decomposition of chemisorbed or physisorbed CH2C(O)CHC(CH)O to surface-bound CH2CCHC(CH)O and O on Al/Ru-terminated RuAl(110); optB88-vdW//rev-vdW-DF2 (remark: the same calculation in rev-vdW-DF2 missed its lab check); activation barrier from the adsorbed reactant: 0.88 eV
In-Zn-O in the amorphous phase (In:Zn at. ratio 1:5), Zn atom (bonded to 4 O; 3.39 Å from the defect) at an O vacancy holding one H (charge +1; as H on metal; the missing O was bonded to 2 In and 2 Zn; nearest metals Zn at 2.0 Å, In at 2.2 Å, Zn at 2.3 Å, In at 2.4 Å and In at 2.8 Å); HSE06 on r2SCAN geometries (remark: such values missed their lab check; a learned potential made the glass); quadrupole coupling C_Q of ⁶⁷Zn: 20.1 MHz
cubic yttria, N(O)–H(i), charge -1, spin 1/2, about C1 symmetry, nucleus: Y with 6 O at 2.24 to 2.39 Å, 3.78 Å from the atom with the most spin; PBEsol on HSE06 geometries (remark: this charge is never the stable one); net spin on the atom (in its Voronoi cell): 0.128 electrons
bare α-quartz SiO2(0001), closed by siloxane bridges, etch step (*O)2SiF2 + H2O(g) → (*O)SiF2(OH) + *OH (H2O breaking the Si-O back bond; once the site has reacted with 2 HF), 1.44 nm^2 surface supercell; RPBE//r2SCAN+rVV10 (remark: not checked against measurements); adsorption energy before reaction (negative if bound): 0.02 eV; reaction energy (from the separated reactants to the product): 0.18 eV; reaction energy (from the separated reactants to the product, at the best site found): -0.07 eV
Ag atom at the [1-100]-axis symmetric tilt grain boundary on the (11-23) plane of hcp Ru, solute on the Ru site 1.2 Å away from the interface plane, boundary area of 0.83 nm² per solute atom; r2SCAN (remark: this method missed its lab check); segregation energy from a substitutional site in bulk Ru (negative if bound): -0.58 eV
model 2 of the SiO2/Si(001) interface, Si dangling bond (backed by three Si, a centre of the Pb family) near the interface, 1.1 Å into the Si from interface 1, total charge +1, reaction: Si-H → bare Si + H in a nearby bond; HSE06 (remark: one path at one site in one model; this method missed its lab check); energy of the transition state relative to the neutral passivated site alone and a hole at the valence edge of Si: 2.34 eV; energy of the final state relative to the neutral passivated site alone and a hole at the valence edge of Si: 1.61 eV
amorphous In-Ga oxide (In:Ga = 3:1), O atom (bonded to 3 In; 2.80 Å from the defect) at interstitial H (charge -1; as H on metal; nearest metals In at 1.8 Å, In at 1.9 Å, Ga at 2.8 Å, In at 3.1 Å and In at 3.4 Å); LAK on r2SCAN geometries (remark: such values missed their lab check; a learned potential made the glass; usually not the lowest form at this charge); quadrupole coupling C_Q of ¹⁷O: 5.97 MHz
Mo(acac)3 adsorbed on Mo(110) precovered with 24.0 B per nm², 1.75 nm² cell, acac: acetylacetonate; r2SCAN+rVV10//rev-vdW-DF2 (remark: the same calculation in rev-vdW-DF2 missed its lab check on clean surfaces; the search may have missed a lower arrangement of the layer; it binds differently on the clean surface); change in adsorption energy from the clean surface (positive if weaker): 5.38 eV
HfB2 (P6/mmm), added Os atom, having taken the site of one B, which it pushed off; r2SCAN; magnetic moment of Os: 0 μB; relaxation volume: 31.3 Å³; shortest Os-B distance: 2.02 Å; shortest Os-Hf distance: 2.61 Å
m-zirconium dioxide, point defect Au(Zr), charge -1, atom: Au with 4 O at 1.96 to 2.03 Å, part of the defect; r2SCAN; Bader charge of Au (ground state): 1.18 e
GaN (gallium nitride), Al(Ga)–N(i), charge +1, Cs symmetry, atom: the defect's Al, with 4 N as neighbours; r2SCAN; on-site force constant (stiffest axis, with all other atoms held): 25.8 eV/Å²; on-site force constant (middle axis, with all other atoms held): 23.9 eV/Å²; on-site force constant (softest axis, with all other atoms held): 18.5 eV/Å²
decomposition of adsorbed CHC to adsorbed C2 and adsorbed H on silicon-terminated NbSi2(10-12) with 11.7 preadsorbed silicon atoms per square nanometer, cell cross-section 1.53 nm^2; harmonic transition-state theory on RPBE//rev-vdW-DF2 (remark: the surface itself rearranges; the layer rearranges into a lower form than its reference; the layer has a lower arrangement that the search missed; the barrier may be too high, as the path starts above the reactants' lowest state; a lower path, on which other bonds change too, may exist); log10 of the backward rate constant in s⁻¹ (300 °C, per site at unit coverages): 0.2
polar orthorhombic HfO2 (space group 29) with cation-site Y at 6.25% and compensating O vacancies on 1.56% of the O sublattice, (001) epitaxial film, -1% biaxial strain, alloy modeled by one Hf30Y2O63 SQS, polarization reversal of 32 formula units along the lowest path found without constraints; HSE06 on r2SCAN+rVV10 geometries; computed band gap (at the transition state): 5.20 eV
glassy phosphosilicate network of composition Si32P4O74 with 0.125 P atoms per Si, reaction P=O + HCl → P(Cl)-OH of one molecule with one P=O bond, at one representative 1.45 Å bond, attacked P with P–O bond lengths of 1.45, 1.57, 1.58 and 1.58 Å, double-bonded O bound to 1 P; r2SCAN on r2SCAN+rVV10 geometries (remark: barely checked against measurements; the glass is a bond-switching model; probably about 0.2 eV too low, to judge by coupled cluster on molecules); transition-state energy (relative to the free gas and the empty glass): 1.73 eV; activation barrier (from the molecule's lowest state beside the bond): 1.65 eV
amorphous Ga-Zn oxide (Ga:Zn = 1:5), O atom (bonded to 4 Zn; 3.81 Å from the defect) at an O vacancy (charge +2; the missing O was bonded to 1 Ga and 2 Zn; nearest metals Zn at 1.8 Å, Zn at 1.8 Å, Ga at 2.9 Å, Zn at 3.1 Å and Zn at 3.5 Å); r2SCAN (remark: such values missed their lab check; a learned potential made the glass); quadrupole coupling C_Q of ¹⁷O: 2.73 MHz; field-gradient asymmetry η: 0.66
8-formula-unit perovskite BaZrO3 cell containing 1 In in place of Zr and 1 H on interstitial sites, unstressed, most stable arrangement identified, Pm space group, pseudo-cubic notation with a ≤ b ≤ c; LDA (remark: not checked against measurements; includes local shifts around the defects); mean polar displacement of Zr along a: 0.005 Å; mean polar displacement of Zr along b: 0.022 Å; mean polar displacement of Zr along c: 0.000 Å; ionic polarization from formal charges: 1.1 μC/cm²